With PBEsol+U+V (U and V by linear response), we obtain for BaFe2O4 (Ama2, #40) (element: Fe) a maximum atomic moment m_max within PBEsol+U+V of 3.57 μB.
With PBEsol+U+V (U and V by linear response), we obtain for alpha-FeNaO2 (element: Fe) a maximum atomic moment m_max within PBEsol+U+V of 3.97 μB.